Relaxed structures from a DFT study of the reaction SiH3Cl* → SiH3* + Cl* on Si-terminated MnP-type RhSi(011) (axes b < a < c) precovered with 10.1 F per nm²

They can include metastable forms and reference structures, such as a clean host or a free molecule. Learned potentials proposed many of the starting structures, and made any amorphous part.

A slab (F16Rh48Si48), relaxed in rev-vdW-DF2 with the first 48 atoms held:
112
Lattice="13.2151 0 0 -5.5688 11.9845 0 0 0 25" pbc="T T F"
Si 12.645 1.027 6
Si 5.431 1.414 6
Si 7.949 4.023 6
Si 0.735 4.41 6
Si 3.253 7.019 6
Si 9.255 7.406 6
Si -1.443 10.016 6
Si 4.559 10.403 6
Rh 10.353 0.718 6.726
Rh 1.421 2.201 6.726
Rh 5.657 3.714 6.726
Rh 9.94 5.197 6.726
Rh 0.961 6.71 6.726
Rh 5.244 8.194 6.726
Rh -3.735 9.707 6.726
Rh 0.548 11.19 6.726
Rh 3.475 0.243 6.992
Rh 7.711 1.756 6.992
Rh -1.221 3.239 6.992
Rh 3.015 4.752 6.992
Rh 7.298 6.235 6.992
Rh -1.681 7.748 6.992
Rh 2.602 9.231 6.992
Rh 6.838 10.744 6.992
Si 3.701 2.543 7.718
Si 9.702 2.93 7.718
Si -0.995 5.539 7.718
Si 5.006 5.926 7.718
Si 7.524 8.535 7.718
Si 0.31 8.922 7.718
Si 2.828 11.531 7.718
Si -4.386 11.918 7.718
Si 0.161 2.173 8.795
Si 6.162 2.559 8.795
Si 8.68 5.169 8.795
Si 1.466 5.556 8.795
Si 3.984 8.165 8.795
Si -3.23 8.552 8.795
Si -0.712 11.161 8.795
Si 5.289 11.548 8.795
Rh 6.848 0.35 9.521
Rh 11.084 1.863 9.521
Rh 2.152 3.346 9.521
Rh 6.388 4.859 9.521
Rh -2.544 6.343 9.521
Rh 1.692 7.856 9.521
Rh 5.975 9.339 9.521
Rh -3.004 10.852 9.521
Rh 4.23 1.392 9.745
Rh 8.457 2.934 9.749
Rh 3.736 5.901 9.676
Rh 8.048 7.371 9.709
Rh -0.97 8.891 9.716
Rh 3.352 10.363 9.736
Rh -0.485 4.391 9.774
Rh 7.587 11.928 9.79
Si 5.729 7.057 10.421
Si 1.061 10.027 10.421
Si 9.127 0.704 10.458
Si 1.96 1.105 10.494
Si 4.42 3.74 10.522
Si 10.438 4.101 10.54
Si -0.167 6.711 10.538
Si 8.239 9.673 10.541
Si 11.68 0.763 11.629
Si 0.806 3.416 11.62
Si 6.909 3.736 11.564
Si 9.407 6.337 11.633
Si -2.47 9.74 11.606
Si 5.466 0.593 11.745
Si 4.677 9.371 11.694
Rh 3.185 0.009 12.187
Rh 7.636 1.483 12.152
Rh 11.739 3.035 12.189
Rh 2.771 4.479 12.22
Rh 7.088 6.124 12.165
Rh -1.802 7.514 12.17
Rh 2.342 8.994 12.201
Rh 6.699 10.425 12.217
Rh 0.684 1.181 12.395
Rh 9.062 4.021 12.441
Rh 4.571 7.168 12.409
Rh -0.213 10.144 12.358
Rh 8.815 8.627 12.531
Rh 4.141 11.657 12.455
Rh 5.016 2.898 12.572
Rh 0.272 5.728 12.56
Si 1.815 11.208 12.923
Si 2.348 6.645 13.108
Si 6.566 8.209 13.328
Si 0.202 8.049 13.382
Si 9.505 1.795 13.704
Si -3.806 10.698 13.692
Si 5.987 4.802 13.802
F -1.43 4.996 13.891
F 11.032 2.249 14.236
F 1.446 2.222 14.328
Si 2.583 3.437 14.284
Si -2.534 6.347 14.305
F -5.078 11.419 14.45
F 9.533 5.135 14.459
F 9.505 7.529 14.591
F 3.872 2.536 14.748
F 2.556 6.807 14.707
F 6.975 4.075 14.846
F 4.914 5.461 14.812
F 6.361 8.34 14.915
F 0.249 8.301 14.962
F -2.896 10.292 14.952
F 8.843 1.626 15.156
F 2.187 4.249 15.587
F -1.79 6.549 15.7
